crystal & case & method & remark & +2/+1 transition level above the VBM of bixbyite In$_2$O$_3$ [eV] & +1/0 transition level above the VBM of bixbyite In$_2$O$_3$ [eV] \\
\hline
an O vacancy with added N near the interface of amorphous Al2O3 on bixbyite In2O3(001) & 1.2 Å into the amorphous Al2O3 from interface 1 & r2SCAN meta-GGA & one site in one model; a metastable level in HSE06; the same calculation in HSE06 missed its lab check & 1.28 & 1.07 \\